Simulation summary

Q: What does r2SCAN give for fluorite-type PtAl₂ (uniaxial [111] strain of +2.4%, laterally clamped) (remark: without LO-TO splitting)?
A: The highest zone-center phonon frequency is 284 cm⁻¹.

Q: What does r2SCAN give for TiRhAg₂ intermetallic [#139] (at a pressure of 3 GPa) (remark: without LO-TO splitting)?
A: The highest zone-center phonon frequency is 235 cm⁻¹.

Q: What does r2SCAN give for Pt₄Ni₆LiAu intermetallic [#139] (same cell size and shape as Pt₄Pd₆LiAu) (remark: doubtful: the result may have an error that comes from the set-up or the analysis; without LO-TO splitting)?
A: The highest zone-center phonon frequency is 371 cm⁻¹.

Task: estimate the MACE-MPA-0 (machine-learned potential) result for Mg3PtZn2 [P4/mmm] (remark: without LO-TO splitting).
Answer: highest zone-center phonon frequency 280 cm⁻¹

Task: estimate the HSE06 result for fluorite-type CoSi₂ [#225] (remark: without LO-TO splitting).
Answer: highest zone-center phonon frequency 350 cm⁻¹

Task: estimate the r2SCAN result for K₄H₂ClBr [#10] ((001) biaxial strain, ε = +1.5%) (remark: without LO-TO splitting).
Answer: highest zone-center phonon frequency 600 cm⁻¹

Q: What does r2SCAN give for the calcium aluminum gallium selenide CaAlGaSe₄ [#40] (remark: without LO-TO splitting)?
A: The highest zone-center phonon frequency is 397 cm⁻¹.

Task: estimate the r2SCAN result for the magnesium silver phosphide MgAg₄P₂ [#136] (remark: without LO-TO splitting).
Answer: highest zone-center phonon frequency 391 cm⁻¹

Q: What does r2SCAN give for the copper bismuth tungsten oxide CuBiW₂O₈ [#1] (remark: without LO-TO splitting)?
A: The highest zone-center phonon frequency is 891 cm⁻¹.

Q: What does PBEsol give for HfMoZn₄ intermetallic [#216] (remark: without LO-TO splitting)?
A: The highest zone-center phonon frequency is 335 cm⁻¹.

Task: estimate the PBEsol result for Sb₂GaP₃ [#146] (same cell size and shape as In₂GaP₃) (remark: without LO-TO splitting).
Answer: highest zone-center phonon frequency 382 cm⁻¹

Task: estimate the r2SCAN result for HgZn₄S₄Se [#44] (remark: without LO-TO splitting).
Answer: highest zone-center phonon frequency 319 cm⁻¹

Q: What does r2SCAN give for In₇NP₆ [#119] (remark: without LO-TO splitting)?
A: The highest zone-center phonon frequency is 402 cm⁻¹.

Q: What does rVV10 give for NbZrS3Te [P3m1] (remark: without LO-TO splitting)?
A: The highest zone-center phonon frequency is 338 cm⁻¹.

Q: What does PBEsol give for Hg₃Zn₃Se₄Te₂ [#8] (at a pressure of 1 GPa) (remark: without LO-TO splitting)?
A: The highest zone-center phonon frequency is 215 cm⁻¹.

Task: estimate the PET-MAD-S 1.6 (machine-learned potential) result for Au3CuAg2 [C2/m] (-1.5% uniaxial strain along [010]) (remark: without LO-TO splitting).
Answer: highest zone-center phonon frequency 166 cm⁻¹